Task: estimate the HSE06-D3(BJ)//r2SCAN+rVV10 with a ωB97M-V cluster correction result for the reaction SnH3* + H* → SnH2* + H2(g) (elimination from an adsorbed fragment; the group's H leaves with the other site's H) at the two atoms of one dimer (Ge-SnH3 and Ge-H) on otherwise H-covered Ge(001)-2×1 (2.56 nm² cell) (remark: not checked against measurements; the path's product lies well above the lowest).
Answer: ΔE_rxn (separated products) 1.73 eV, E_rxn, adsorbed final state, no desorption 1.60 eV and E_des of the gaseous product 0.13 eV